Simulation summary

Calculations on a neutral nitrogen vacancy (site 1 of 2) in Sr3VN3 (space group Cmcm) (28-atom cell, from the pure elements) with r²SCAN yield a ΔEf of 4.04 eV.